formula & space group & method & result \\
\hline
Ag$_{6}$Ga$_{2}$Mg & C2/m & r²SCAN & electrons per atom (filled shells, Ag 4d) 9.8; band centre from the Fermi level (filled shells, Ag 4d) -5.20 eV; electrons per atom (filled shells, Ga 4s) 1.5; band centre from the Fermi level (filled shells, Ga 4s) -6.46 eV; electrons per atom (filled shells, Ga 4p) 2.9; band centre from the Fermi level (filled shells, Ga 4p) -3.18 eV \\
LaPt2GaAl & P4/nmm & r²SCAN & electrons per atom (filled shells, Ga 4s) 1.2; band centre from the Fermi level (filled shells, Ga 4s) -6.96 eV; electrons per atom (filled shells, Ga 4p) 2.2; band centre from the Fermi level (filled shells, Ga 4p) -3.29 eV; electrons per atom (filled shells, Al 3p) 2.1; band centre from the Fermi level (filled shells, Al 3p) -3.33 eV \\